Computed values

r2SCAN gives BaIrSbO$_6$ (11$\bar{2}$0) (#149) (d$_{slab}$ = 10.6 Å) an EA of 5.12 eV.
PBEsol+U predicts that a (101)-oriented surface of La$_2$Ni$_2$O$_5$ (lanthanum nickel oxide) (#84) (d$_{slab}$ = 8.3 Å) has an EA of 3.23 eV.
r2SCAN predicts that the (100) surface of AlB2P2As (C2) (5.1 Å film) has an EA of 4.91 eV.
rVV10 predicts that an isolated sheet of PdSe$_6$I$_2$ has an EA of 4.70 eV.
rVV10 predicts that a sheet of SrBi2O4 (R-3m) (2 layers) has an EA of 2.34 eV.
HSE06 predicts that a neutral Se vacancy defect ($\mathrm{Vac_{Se}}$) in a sheet of InSbSeTe$_2$ (35-atom simulation cell) (remark: doubtful) has an EA of 4.49 eV.
HSE06 predicts that an isolated sheet of AsSeCl has an EA of 4.39 eV.
r2SCAN gives GaAlNP (11$\bar{2}$0) (#156) (d$_{slab}$ = 7.0 Å) an EA of 4.08 eV.